First-principles data

Calculations on the (010) surface of Rb2CdSbH (space group P21/m) (9.4 Å film) with DFT (PBEsol) yield a surface energy of 0.29 J/m².

Calculations on the (100) surface plane of TiPt7 (space group I4/mmm) (3.9 Å thick) with MACE-MPA-0 (machine-learned potential) yield a surface energy of 1.97 J/m².

Calculations on the (001) surface plane of Al5Se8 (space group F-43m) (10.4 Å thick) with HSE06 hybrid DFT (remark: doubtful: it includes the strain energy of another functional's geometry) yield a surface energy of 0.05 J/m².

With DFT (PBEsol), we obtain for the (110) surface of V2MoCr (space group Fm-3m) (8.4 Å film) a surface energy of 3.03 J/m².

With WC, we obtain for the (110) surface plane of rock-salt gallium nitride (space group Fm-3m) (13.4 Å thick) (remark: doubtful: it includes the strain energy of another functional's geometry) a surface energy of 1.91 J/m².

With MACE-MPA-0 (machine-learned potential), we obtain for the (100) surface of Na2TlPO4 (space group I-42m) (14.1 Å film) a surface energy of 0.50 J/m².

With DFT (PBEsol), we obtain for the (010) surface plane of Bi2InS4Cl (space group C2/m) (7.8 Å thick) a surface energy of 0.39 J/m².

With r2SCAN meta-GGA, we obtain for the (100) surface of CaCoNiGe2 (space group I-4m2) (5.9 Å film) (remark: doubtful) a surface energy of 1.43 J/m².

With AM05, we obtain for the (10-10) surface plane of Ba2SrS3 (space group P-3m1) (3.8 Å thick) a surface energy of 0.81 J/m².

Calculations on the (11-20) surface of Ba2Pd6GaAs (space group R-3m) (9.9 Å film) with HISS (remark: doubtful: it includes the strain energy of another functional's geometry) yield a surface energy of 0.94 J/m².

With MACE-MPA-0 (machine-learned potential), we obtain for the (10-10) surface plane of Zr2CoGa3 (space group P63/mmc) (4.5 Å thick) a surface energy of 1.51 J/m².

Calculations on the (111) surface plane of Y6Al2N (space group Fm-3m) (5.5 Å thick) with DFT (PBEsol) yield a surface energy of 1.15 J/m².

With DFT (PBEsol), we obtain for the (110) surface plane of YbGa (space group Pm-3m) (10.0 Å thick) (remark: doubtful: two programs disagree under PBEsol) a surface energy of 0.87 J/m².

Calculations on the (0001) surface plane of tricopper silicide (Cu3Si) (space group P63/mmc) (4.1 Å thick) with HSEsol (remark: doubtful: it includes the strain energy of another functional's geometry) yield a surface energy of 1.34 J/m².

Calculations on the (010) surface plane of Zn3SSe2 (space group Cc) (5.9 Å thick) with Stillinger-Weber (force field) yield a surface energy of 1.04 J/m².

Calculations on the (010) surface plane of RuBiSb (space group P21/c) (13.6 Å thick) with SCAN+rVV10 (remark: doubtful: it includes the strain energy of another functional's geometry) yield a surface energy of 1.27 J/m².